r²SCAN gives the (0001) surface of Sr14Al8Ge3 in R-3 (ending in half a plane of Sr over Al) an out-of-plane displacement of outer strontium atoms (positive away from the slab centre) of -0.21 Å.

r²SCAN gives La1 Rh1 Sn2 (150) in No. 63 (top layer 2 Rh, then Sn) an out-of-plane displacement of outer rhodium atoms (positive away from the slab centre) of -0.72 Å.

r²SCAN predicts that Ca1 Cu2 P2 (101) in No. 139 (top layer P, then Cu) has an out-of-plane displacement of outer phosphorus atoms (positive away from the slab centre) of -0.05 Å.

r2SCAN+rVV10 gives rock-salt lanthanum arsenide (111) (top layer half a layer of As, then La) an out-of-plane displacement of outer arsenic atoms (positive away from the slab centre) of -0.34 Å.

r²SCAN gives Al1 Nb1 Zn1 (110) in No. 74 (top layer half a layer of Nb, then ZnAl) an out-of-plane displacement of outer niobium atoms (positive away from the slab centre) of -0.35 Å.

r²SCAN gives Ba1 O3 Sc1 (110) in No. 221 (top layer half a layer of O, then BaScO) an out-of-plane displacement of outer oxygen atoms (positive away from the slab centre) of -0.45 Å.

r²SCAN gives Pd3 Pt1 S4 (101) in No. 84 (top layer Pd, then 2 S) an out-of-plane displacement of outer palladium atoms (positive away from the slab centre) of -0.28 Å.

r²SCAN gives O1 Sc6 (0001) in No. 162 (top layer half a layer of O, then 3 Sc) an out-of-plane displacement of outer oxygen atoms (positive away from the slab centre) of -0.36 Å.